Simulation summary

According to r²SCAN, CoNi₂Be₂Si₂ (R3̄m, #166) has a r2SCAN resistivity of a square wire of width 8 nm at 300 K of 20.4 micro-ohm cm. At the r²SCAN level, Zr₇Sn (P4/mmm, #123) shows a r2SCAN resistivity of a square wire of width 8 nm at 300 K of 91.5 micro-ohm cm. According to r²SCAN, Rb₂Cd₂SnSb (P4mm, #99) has a r2SCAN resistivity of a square wire of width 8 nm at 300 K of 33.9 micro-ohm cm. At the r²SCAN level, NiBeAs (F-43m) shows a r2SCAN resistivity of a square wire of width 8 nm at 300 K of 27.2 micro-ohm cm. At the r²SCAN level, La₂H₅ (P4/mmm, #123) shows a r2SCAN resistivity of a square wire of width 8 nm at 300 K of 83.7 micro-ohm cm. At the r²SCAN level, NaMgHg₂ (Fm3̄m, #225) shows a r2SCAN resistivity of a square wire of width 8 nm at 300 K of 22.1 micro-ohm cm. At the r²SCAN level, Ba₃Al₂Ge₂ (Immm, #71) shows a r2SCAN resistivity of a square wire of width 8 nm at 300 K of 62.7 micro-ohm cm. At the r²SCAN level, LuTe (P6₃/mmc, #194) shows a r2SCAN resistivity of a square wire of width 8 nm at 300 K of 52.3 micro-ohm cm. At the r²SCAN level, Sc₂BeZn (Fm3̄m, #225) shows a r2SCAN resistivity of a square wire of width 8 nm at 300 K of 34.6 micro-ohm cm. At the r²SCAN level, SrNiGe₃ (I4mm, #107) shows a r2SCAN resistivity of a square wire of width 8 nm at 300 K of 33.4 micro-ohm cm. At the r²SCAN level, Ca₂CdIn (Fm3̄m, #225) shows a r2SCAN resistivity of a square wire of width 8 nm at 300 K of 29.5 micro-ohm cm. According to r²SCAN, BaPtSn3 (I4mm) has a r2SCAN resistivity of a square wire of width 8 nm at 300 K of 41.8 micro-ohm cm.